Calculations on lithium hafnate (C2/c) with hybrid DFT (HSE06) yield a volume of 10.0 Å³/atom.